First-principles data

Mo2RuV3 (110) (space group P4/mmm), 8.5 Å thick
functional: MS0
remark: doubtful: it includes the strain energy of another functional's geometry
surface energy γ: 3.02 J/m²

Fe2RhTi (110) (space group F-43m), 4.2 Å thick
functional: vdW-DF
remark: doubtful: it includes the strain energy of another functional's geometry
surface energy γ: 2.02 J/m²

U2W (100) (space group I4/mmm), 5.1 Å thick
functional: GGA-PBEsol
surface energy γ: 2.55 J/m²

CoFeTiV (110) (space group F-43m), 4.1 Å thick
functional: SevenNet-0 (machine-learned potential)
surface energy γ: 1.82 J/m²

Pd8SbP2 (space group C2/m), (100) surface, 10.6 Å film
functional: r²SCAN+SOC
remark: doubtful: it includes the strain energy of another functional's geometry
surface energy γ: 1.17 J/m²

CoSn2 (101) (space group I4/mcm), 10.2 Å thick
functional: r²SCAN+rVV10
remark: doubtful: it includes the strain energy of another functional's geometry
surface energy γ: 1.03 J/m²

Ga4Se3Te3 (010) (space group Cm), 6.1 Å thick
functional: r²SCAN
surface energy γ: 0.36 J/m²

AlNbRu2 (110) (space group P4/mmm), 4.4 Å thick
functional: r²SCAN+rVV10
remark: doubtful: it includes the strain energy of another functional's geometry
surface energy γ: 2.68 J/m²

Ni4Rh5 (101) (space group I4/mmm), 9.9 Å thick
functional: GGA-PBEsol
surface energy γ: 2.57 J/m²

Ag7Ga2Zn2 (010) (space group Imm2), 17.6 Å thick
functional: HSE
remark: doubtful: it includes the strain energy of another functional's geometry
surface energy γ: 0.82 J/m²

LaMgSn (100) (space group I4/mmm), 6.8 Å thick
functional: HSE
remark: doubtful: it includes the strain energy of another functional's geometry
surface energy γ: 1.11 J/m²

α-O4TeV (001) (space group P2_1/c), 18.1 Å thick
functional: optPBE-vdW
remark: doubtful: it includes the strain energy of another functional's geometry
surface energy γ: 0.60 J/m²